{"formula": "Ti2ZrCN2", "sg": "#107", "case": "N-site S (SN) (next to 2 Ti and 4 Zr), 1 in every 10 substituted", "xc": "LDA", "remark": "doubtful: it includes the strain energy of another functional's geometry", "substitution energy [eV]": 3.51}
{"formula": "ScZnInO4", "sg": "#160", "case": "Zn-site Al (AlZn), 1 in every 4 substituted", "xc": "r²SCAN", "remark": "doubtful", "substitution energy [eV]": -2.51}
{"formula": "In4GaAlP6", "sg": "#1", "case": "In-site Pb (PbIn) (site 1 of 4), 1 in every 16 substituted", "xc": "MACE-MPA-0 (machine-learned potential)", "substitution energy [eV]": 1.33}
{"formula": "Si4CGe3", "sg": "#6", "case": "C-site B (BC) (site 2 of 2), 1 in every 4 substituted", "xc": "PBEsol", "remark": "doubtful: it includes the strain energy of another functional's geometry", "substitution energy [eV]": -0.88}